copper mercury gallium sulfide CuHg2GaS4 [I-4], copper vacancy defect, under the most favorable growth conditions for the defect by r2SCAN with HSE06 band edges -> defect formation energy of the +1 charge state for E_F at the valence band edge 0.97 eV, defect formation energy of the 0 charge state for E_F at the valence band edge 0.77 eV, defect formation energy of the -1 charge state for E_F at the valence band edge 0.79 eV